r²SCAN with HSE06 band edges gives Al-site Ti in strontium dialuminate (SrAl₄O₇) (space group C2/c) (Wyckoff position 8f (0.17, 0.09, 0.79)) a (+1/0) charge transition level above the VBM of 4.17 eV and a (+1/0) charge transition level below the CBM of 1.37 eV.
r²SCAN+rVV10 gives CrSe₄Sn (space group C2/m) a D(EF) with spin-orbit interaction of 0.49 per eV per atom.
r2SCAN predicts that a (010) slab of BaFO₅SeV (space group Pbca) (top layer F, then Ba) has a surface energy of 0.41 J/m^2.
r²SCAN+rVV10 with HSE06 band edges gives a vacant K site in AsKLi₂Se₄ (space group I4̄2m) (remark: further charges may be stable) a ZPL of the conduction-band-to-defect transition (initial charge state 0) of 1.13 eV, a Franck-Condon shift dFC for capture of an electron by a center of charge 0 of 0.57 eV, an average phonon energy for electron capture in charge state 0 of 23 meV, a lower bound on the HR factor for electron capture at charge 0 of 25.0, a classical activation energy for non-radiative electron capture by a centre of charge 0 of 0.14 eV and a vertical emission energy for radiative electron capture by the 0 state of 0.57 eV.
r2SCAN gives a (101) slab of GaMnSn (space group I4/mmm) (top layer half a layer of Mn, then Sn) a magnetization integrated within the sphere around each topmost Mn atom of 4.04 Bohr magnetons.
r²SCAN with HSE06 band edges predicts that an O self-interstitial in Bi₄O₁₁Ta₂ (space group P1̄) (remark: further charges may be stable) has a (+2/-1) charge transition level above the VBM of 0.93 eV, a (+2/-1) charge transition level below the CBM of 3.13 eV, a (-1/-2) charge transition level above the VBM of 1.09 eV and a (-1/-2) charge transition level below the CBM of 2.97 eV.
r²SCAN with HSE06 band edges gives an O self-interstitial in O₆Sb₂W (space group P1̄) (under the most favorable growth conditions for the defect) (remark: further charges may be stable) a formation energy ΔEf with the Fermi level at the center of the bandgap of 2.28 eV.
r2SCAN gives a (001) slab of La₃N₆Ta₂ (space group I4/mmm) (top layer N, then La) a scalar surface stress ½ Tr f (positive if tensile) of 1.2 N/m.
r²SCAN with HSE06 band edges predicts that La-site Mg in LaCOB (Ca₄LaO(BO₃)₃) (space group Cm) (under the most favorable growth conditions for the defect) has a formation energy ΔEf with the Fermi level at the center of the bandgap of 0.52 eV.
r2SCAN predicts that a (101) slab of AlInRh₄Sc₂ (space group P4/mmm) (top layer Rh, then 2 Sc and, on the other side, top layer Rh, then InAl) has a surface energy γ̄ (mean of top and bottom surfaces) of 2.13 J/m^2 and an average isotropic surface stress (positive = tensile) of 1.8 N/m.
r2SCAN gives B on C's site next to a vacancy of C in 3C-SiC (space group F-43m) an E_rel (lowest found at r = 4.36 Å, q = -1, zero at the nearest pair) of 0.60 eV.
r2SCAN predicts that Cu as a dilute alloying solute in rhombohedral molybdenum diboride (remark: it replaces Mo) has an E_sol at the solubility limit of 1.11 eV and a solute relaxation volume of -0.7 Å³ per solute atom.
r²SCAN+rVV10 gives the (110) surface of Ge2TeSe (space group Pmc21) (ending in Ge2TeSe over Ge2TeSe, from the bulk band edges) a conduction band minimum below the vacuum level of 4.07 eV.
r2SCAN gives the (0001) surface of CaCO3 (space group P321) (ending in half a plane of Ca over CO3, from the bulk band edges) an ionization potential (IP) of 5.79 eV.
r²SCAN+rVV10 predicts that the (011) surface of InSbS4 (space group P2/m) (ending in half a plane of Sb over 2 S) has a workfunction of 5.30 eV.
HSE06 gives a (010) slab of Br₅Cs₃Hg (space group Pnma) (top layer Cs, then Br, from the bulk band edges) an ionization potential (IP) of 5.40 eV.
r2SCAN gives a (001) slab of tetragonal Ge₃Ru₂ (top layer half a layer of Ru, then 2 Ge) a scalar surface stress ½ Tr f (positive if tensile) of -0.6 N/m.
r2SCAN predicts that a (201̄) slab of As₃Mn₄ (space group C2/m) (top layer Mn, then MnAs and, on the other side, top layer Mn, then As) has a surface energy γ̄ (mean of top and bottom surfaces) of 0.79 J/m^2 and an average isotropic surface stress (positive = tensile) of 0.8 N/m.
HSE06 gives a (001) slab of scandium(III) telluride (Sc₂Te₃) (space group Immm) (top layer half a layer of Te, then Sc, from the bulk band edges) a conduction band minimum below the vacuum level of 5.02 eV.
r²SCAN+rVV10 with HSE06 band edges predicts that Mg on In's site in InAsSe3 (space group C2/m) (remark: further charges may be stable) has a number of unpaired electrons (q = 0) of 1 and a number of unpaired electrons (q = -1) of 0.00.
r²SCAN with HSE06 band edges gives a vacant Cd site in AgCd₂GaS₄ (space group I4̄2m) (remark: further charges may be stable) a (+2/0) charge transition level above the VBM of 0.38 eV, a (+2/0) charge transition level below the CBM of 1.72 eV, a (0/-1) charge transition level above the VBM of 0.41 eV, a (0/-1) charge transition level below the CBM of 1.69 eV, a (-1/-2) charge transition level above the VBM of 1.01 eV and a (-1/-2) charge transition level below the CBM of 1.09 eV.
r2SCAN gives a (100) slab of neodymium mononitride (NdN) (space group Fm3̄m) (top layer NdN, then NdN) a surface energy of 0.87 J/m^2.
r²SCAN+rVV10 with HSE06 band edges predicts that Cd-site Y in AgCdInS₃ (space group Cm) has a (+1/0) charge transition level above the VBM of 1.23 eV and a (+1/0) charge transition level below the CBM of 0.02 eV.
r²SCAN with HSE06 band edges predicts that a vacant O site in baddeleyite titania (4e site, x = 0.44, y = 0.18, z = 0.65, in the growth limit that most favours the defect) (remark: further charges may be stable) has a defect formation energy of the +2 charge state for EF at the valence band edge of -4.29 eV and a defect formation energy of the +1 charge state for EF at the valence band edge of -1.41 eV.